First-principles data

compound & symmetry & functional & remark & result \\
\hline
ordered GaSb$_{0.5}$As$_{0.5}$ & P3m1, trigonal & PET-OMat-S (machine-learned potential) & without LO-TO splitting & highest Γ-point phonon frequency 233 cm^-1 \\
NaFeP$_{2}$S$_{7}$ & C2, monoclinic & PBE & - & ΔH$_{f}$ -0.4 eV atom⁻¹ \\